Computed values

| Crystal | Case | Method | Remark | I_IR per cell (E ⊥ surface) [km/mol] |
|---|---|---|---|---|
| otherwise H-covered Si(110) | band of the wag of BH2 bonded to Si (one mode per cell) at the reacting site after the step BH3(g) → BH2* + H* (at two bonded surface atoms (bare Si and bare Si)), 1.3 nm² cell | r2SCAN+rVV10 | not checked against measurements; this method's intensities are noisy on Si and Ge, and weak ones by twofold or more; the product may have lower forms | 1.5 |
| a-SiO2 terminated by OH at an areal density of 4.1 nm⁻² | band of the Hf-N stretch of N bonded to two C and Hf (mixed with the rock of CH3 bonded to C; skeletal bend at N bonded to two C and Hf; the higher in wavenumber of 2 such; one mode per cell) at the reacting site before the step O-H* + O-Hf(NEtMe)3* → (O)2Hf(NEtMe)2* + HNEtMe (earlier: Hf(NEtMe)4 binds at O-H and loses NEtMe as HNEtMe), 1.5 nm² cell | r2SCAN+rVV10 | not checked against measurements; one small patch, and a learned potential made the glass | 14 |